{"formula": "hydroxylated β-Ga2O3(010), with 5.8 terminal OH and 5.8 bridging OH per nm²", "case": "etch step *Ga + *OH + HBr(g) → *Ga-Br + H2O(g) (HBr turning OH into H2O), 1.37 nm² cell", "xc": "r2SCAN+rVV10", "remark": "not checked against measurements; a barrierless path may exist; a better way to the gas may need less; a higher saddle may lie on the way; the saddle covers only a later part of the step", "overall barrier height (greatest energy of any state above any preceding one, desorption steps included) [eV]": 1.41}
{"formula": "inward diffusion of H at the Ru(10-11) surface", "case": "1.5 H atoms/nm², from its most stable site up to 2.15 Å deep to that 2.15 to 4.3 Å deep", "xc": "r2SCAN+rVV10 on rescaled rev-vdW-DF2 geometries", "remark": "the same calculation in rev-vdW-DF2 missed its lab check", "overall ΔE‡ (no ZPE correction) [eV]": 0.39}